Calculated properties

* otherwise H-covered Si0.5Ge0.5(001)-2×1, strained to the lattice of Si (−2.0%), reaction SiH2Cl2(g) → SiH2Cl* + Cl* (dissociative adsorption; SiH2Cl goes to the Ge atom and Cl to the Si atom) at the two atoms of one dimer (bare Si and bare Ge), 2.36 nm² cell: HSE06-D3(BJ)//r²SCAN+rVV10 (remark: not checked against measurements; one random arrangement of the alloy) binding energy before reaction (negative if bound) -0.53 eV, E_rxn (product vs. separated reactants) -2.28 eV
* the aqueous conversion of [In(C4H4O5)(H2O)3]⁺ (octahedral, singlet, ligand bound by 1 alcohol OH and 2 carboxyl O, protonated at coordinated alcohol O) to [In(C4H5O5)(OH)(H2O)4]⁺ (octahedral, singlet, ligand bound by 1 carboxyl O, protonated at alcohol O and carboxyl O), balanced by liquid water; ligand, in any protonation state: L-malate: LC-ωPBE-D3(BJ)/SMD//B3LYP-D4 with no outer waters (remark: not checked against measurements) ΔG⦵ at 25 °C 36.7 kJ/mol
* diamond cubic Si (Fd-3m), S on Si's site next to interstitial C, net spin 1 μB at charge +1 and 0 μB at charge 0: r²SCAN (remark: the same atoms are lower as another defect; one charge would lose its carrier to a band; such values missed their lab check) PL band width W(0 K) for electron capture by the +1 state 0.12 eV
* gas-phase dissociative ionization e⁻ + tBu-dad → (CH3)2CNCHCHNC(CH3)3 + CH3⁺ + 2 e⁻, parent molecule: 1,4-di-tert-butyl-1,4-diazabutadiene: PBE0-D3(BJ)//ωB97X-D3(BJ) thermochemical reaction threshold ΔE(0 K) 12.61 eV
* cubic niobium (Nb) (Im-3m, no. 229), V substituting for Nb at the unstable stacking fault for 1/2[1-11] slip on (110): r²SCAN (remark: not checked against measurements) E_seg at the site nearest the fault plane, negative for binding 0.043 eV, minimum segregation energy among sites near the fault, negative if attractive -0.004 eV, change in fault energy per 1% of sites, estimated for a dilute random solid solution 1.9 mJ/m²
* isolated Cu adatom on Cu(100) with 0.25 ML I: transition-state theory on PBEsol with r²SCAN+rVV10's prefactor (remark: not checked against measurements; the added element's arrangement is assumed) site-to-site jump frequency per path along the easiest direction at 25 °C 11000 s⁻¹, site-to-site jump frequency per path along the easiest direction at 100 °C 570000 s⁻¹, site-to-site jump frequency per path along the easiest direction at 250 °C 4.9e+07 s⁻¹, site-to-site jump frequency per path along the easiest direction at 400 °C 5.8e+08 s⁻¹
* reaction (Cp)* → cyclo[CCHCHCHCH]* + H* on Al-terminated θ-CuAl2(001): RPBE//rev-vdW-DF2 (remark: not checked against measurements) reaction energy with each species adsorbed separately 0.08 eV
* C substituting for Si at the coincidence interface of tetragonal MoSi2(110) with β-Si3N4(0001), substituting for Si 1.4 Å from the interface plane, one solute atom per 0.53 nm², matched at 3:1 surface cells, rotated by 29.9°, Si3N4 strained by 3.1% and 2.8%: r²SCAN (remark: not checked against measurements; an idealized interface, with no sites tried inside the Si3N4; the solute relaxes over 1 Å off that site) E_seg relative to a substitutional site in bulk MoSi2 (negative if bound) -2.59 eV
* gas-phase dissociation TiEtCl → TiCl + C2H5: B2GP-PLYP-D3(BJ)//ωB97X-D3(BJ) (remark: not checked against measurements) BDE(0 K) 2.53 eV
* clean β-Si3N4(0001) surface, surface Si atom (bonded to 3 N, and to S of the adsorbate; 0.3 Å below the adsorbate-free surface's top heavy atom) beside reacted EtSH (split into C2H5S (on N and Si) and H (on Si)), coverage 0.67 per nm²: r²SCAN ΔSCF on r²SCAN+rVV10 geometries (remark: its lab check passed, but had no case like this; the surface is metastable, as it has a lower form; other products may be lower) Si 2p3/2 XPS binding energy referred to the vacuum level of the surface before adsorption and calibrated to a single measured peak 106.89 eV, silicon 2p3/2 core-electron binding energy shift (ΔCEBE) from the same level in the substrate 0.08 eV, initial-state term of ΔEB(Si 2p3/2) relative to the substrate line 0.27 eV, final-state contribution to the Si 2p3/2 core-level shift relative to the substrate peak -0.19 eV
* conversion of [NbOF3(H2O)2] to [NbF4(OH)(H2O)] in water with uptake of HF and release of H2O: ωB97M-V/SMD//B3LYP-D4 with 12 explicit outer waters plus a DLPNO-CCSD(T) correction found without them (remark: not checked against measurements, and ωB97M-V/SMD's mean absolute error on binding constants is 1.8 log units; a species often fell apart among outer waters) log10(Keq) at T = 25 °C -6.0
* bare Ir(111), ordered monolayer of the thiol C12H26S (R-SH → RS* + ½ H2, R = dodecyl): r²SCAN+rVV10 on rev-vdW-DF2 geometries (remark: this kind of calculation missed its lab check) SAM packing density with the lowest energy per adsorbate (3.93 vs 4.49 vs 5.24) 3.93 molecules/nm²
* amorphous InGaZnO4 of low density (5.24 g/cm³), O atom (bonded to 2 Ga and 1 Zn; 1.68 Å from the defect) at interstitial H (charge +1; as a hydroxyl; nearest metals Ga at 2.5 Å, Ga at 2.6 Å, Zn at 2.6 Å, In at 2.7 Å and Ga at 2.9 Å): r²SCAN (remark: such values missed their lab check; a learned potential made the glass) ¹⁷O quadrupole coupling constant (C_Q) 4.66 MHz, electric field gradient asymmetry parameter 0.34
* bixbyite indium oxide (Ia-3, no. 206), vacancy-La pair (VIn–LaIn), in the lowest form on its migration path: HSE (remark: a rival form or path lies close; not checked against measurements) Ω_rel for q = -3 with EF at the valence-band maximum 21.2 Å^3, ΔV_rel (q = -3, EF = EC) 3.4 Å^3
* N dangling bond (back-bonded to two Si atoms) with added H near the Si3N4/Si(001) interface, 3.1 Å into the amorphous Si3N4 from interface 1: HSE (remark: one site in one model) net magnetic moment (spin only) in charge state 0 0.00 μ_B
* WOF4* + Al* → WOF3* + AlF* on W(110): r²SCAN+rVV10//rev-vdW-DF2 (remark: this method puts whole depositions too far uphill) reaction energy with each species adsorbed separately -1.58 eV